Calculated properties

crystal; symmetry; case; functional; remark; result; experimental value
tetragonal MgPbSeS; I41md; cell parameters taken from MgCdSeS; DFT-PBEsol; -; calculated energy band gap 0.37 eV; -
cubic TiCu7; Fm-3m; cell parameters taken from TiIr7; optB86b-vdW; -; "electronic DOS in a window of about ±0.2 eV centered on the Fermi energy 0.828 states/eV per atom; spin polarization ratio near the Fermi energy 55.46 %"; -
orthorhombic Zr2TiSi6; C222; -; DFT (r2SCAN); -; volume 15.8 A^3/atom; -
HfZrMo4; F-43m; -; MACE-MPA-0 (machine-learned potential); -; wavenumber of the lowest-lying optical phonon at the Brillouin zone centre (negative if imaginary) 104.1 1/cm; -
trigonal MgCd2ZnS4; P3m1; -; DFT-PBEsol; -; effective mass of electrons 0.16 m0; -
δ-NbNi3; -; -1.6% (010) biaxial strain; LDA (VWN); -; calculated energy band gap 0.00 eV; -
L12 Mn3Ge; Pm-3m; +2% (001) biaxial strain; PET-OMat-S (machine-learned potential); -; "ΔE vs. the undeformed cell 4.430 meV atom⁻¹; ⟨σ_∥⟩ (tension positive) 3.024 GPa"; -
trigonal In3PSb2; P3m1; -; hybrid DFT (HSE06); -; wavenumber of the lowest-lying optical phonon at the Brillouin zone centre (negative if imaginary) 33.75 1/cm; -
cubic Ag; Fm-3m; under biaxial strain of +1.5% in the (110) plane, other dimensions fixed; DFT (r2SCAN); -; "electronic DOS in a window of about ±0.2 eV centered on the Fermi energy 0.263 states/eV per atom; mean Fermi velocity ⟨v_F⟩ 14.58 10⁵ m/s; isotropically averaged Drude plasma energy 9.222 eV; ρ_0λ averaged over transport directions 8.673 10⁻¹⁶ Ω m²; ΔE vs. the undeformed cell 5.070 meV atom⁻¹; ⟨σ_∥⟩ (tension positive) 3.111 GPa"; unstrained Ag (Fm-3m): plasma energy 9.1 eV (Drude model parameter)
tetragonal Y2GaAl; P4/mmm; -; DFT (r2SCAN); -; "density 4.946 g cm⁻³; mean NN distance 3.095 Å; unit cell dimension a 3.576 Å; c-axis lattice parameter 7.205 Å; average Ga-site bond length (8 nearest neighbors) 3.085 Å"; -
Ba2SrMg; F-43m; -; hybrid DFT (HSE06); -; K_0 12 GPa; -
Zn3Al2S5Se; R3; -1.5% biaxial strain in the (0001) plane, other dimensions held; DFT-PBEsol; -; "wavenumber of the lowest-lying optical phonon at the Brillouin zone centre (negative if imaginary) 74.02 1/cm; average electronic part of the relative permittivity 5.852; long-wavelength index of refraction (isotropic average) 2.419; birefringence (n_e − n_o) 0.041"; -
In2H2O2SeS; Pm; -; DD-RSH-CAM; -; calculated energy band gap 2.62 eV; -
CaF2-type PtAl2; -; -3.6% uniaxial deformation along [001], cell otherwise fixed; MEAM (force field); -; "ΔE vs. the undeformed cell 7.878 meV atom⁻¹; uniaxial stress (+ tensile, − compressive) -4.533 GPa"; -
tetragonal CdLaZnIn2; I4mm; -; r²SCAN+rVV10; -; volume 24.0 A^3/atom; -
Ba2PtO4; Pbam; -; SevenNet-l3i5 (machine-learned potential); -; formation energy per atom -1.67 eV atom⁻¹; -
AuGaTeSe; I212121; -; mBJ; doubtful: the gap is so narrow that the bands may be inverted; effective mass of electrons 0.04 m0; -
orthorhombic PtRh3; Cmmm; -; DFT (r2SCAN); -; volume 14.2 A^3/atom; -
trigonal PbSi2CGe2; P3m1; +1% (11-20) biaxial strain; r²SCAN+rVV10; -; volume 20.5 A^3/atom; -
Na2InRhCl6; R3; -; optB88-vdW; -; largest local spin magnetic moment μ_spin 1.641 μ_B; -
monoclinic MgAgAl4; C2/m; under biaxial strain of +2.4% in the (001) plane, other dimensions fixed; DFT (r2SCAN); without LO-TO splitting; highest Γ-point phonon frequency 293 1/cm; -
orthorhombic GaAl3N4; Amm2; -0.5% (001) biaxial strain; HSE06+BSE; -; index of refraction n at a wavelength of 589 nm accounting for electron-hole attraction 2.321; -
monoclinic Cd2MnI2Cl4; C2/m; -; rVV10; -; "G_VRH 7.88 GPa; VRH Young's modulus 20.89 GPa; maximum zone-centre vibrational frequency of the computational cell 211.8 1/cm; largest local spin magnetic moment μ_spin 4.456 μ_B; mixing enthalpy with respect to P-31m Cd2MnI6 and P-31m Cd2MnCl6 8.237 meV atom⁻¹; ν_VRH 0.326"; -
monoclinic InGeGaTe3; C2; -; DFT-PBEsol; -; electronic DOS in a window of about ±0.4 eV centered on the Fermi energy 0.392 states/eV per atom; -
tetragonal LaAgSi; I-4m2; -; vdW-DF2; -; electronic DOS in a window of about ±0.2 eV centered on the Fermi energy 0.768 states/eV per atom; -
tetragonal Sr2AgAl; P4/mmm; -; DFT (r2SCAN); -; volume 30.3 A^3/atom; -
YAlB; Cmcm; -; r²SCAN+D3(BJ); -; volume 17.4 A^3/atom; -
orthorhombic CrCu5; Cmmm; -; SOGGA; not the ground state; net magnetization 0.61 Bohr magnetons per atom; -
orthorhombic Sc2InGaN4; Cmmm; -; DFT-PBEsol; -; K_0 196 GPa; -
tetragonal CsF2; I4/mmm; applied [110]–[001] shear of +5.4%; DFT (r2SCAN); -; "electronic DOS in a window of about ±0.2 eV centered on the Fermi energy 0.599 states/eV per atom; mean Fermi velocity ⟨v_F⟩ 3.894 10⁵ m/s; ΔE vs. the undeformed cell 1.790 meV atom⁻¹; shear stress σ_s 0.493 GPa"; -
trigonal PtSn2S5Se; P3m1; -; MACE-MPA-0+D3(BJ) (machine-learned potential); -; wavenumber of the lowest-lying optical phonon at the Brillouin zone centre (negative if imaginary) 21.35 1/cm; -
hcp Lu; -; +2% (11-20) biaxial strain; DFT-PBEsol; -; "wavenumber of the lowest-lying optical phonon at the Brillouin zone centre (negative if imaginary) 68.79 1/cm; λ 0.581; electronic mean free path ℓ at 300 K 2.519 nm"; unstrained Lu (P63/mmc): electron–phonon coupling constant 0.31